At the HSE06 ΔSCF on r2SCAN+rVV10 geometries level, a Sc atom (in C10H10O3Sc; bonded to 6 C, and to 2 O of the surface) of the adsorbed product of the step O-Sc(C5H5)2* + O3 → O-Sc(C5H5)(C5H5O3)* (earlier: ScCp3 binds at O-H and loses Cp as CpH) on α-cristobalite SiO2(101) with 4.9 single silanols per nm² (coverage 0.61 per nm²) (remark: not checked against measurements; the product may have lower forms; less sure for a transition metal in a compound) shows a core-level Sc 2p3/2 binding-energy shift (relative to Sc bonded to 15 C in gaseous ScCp3) of 0.11 eV.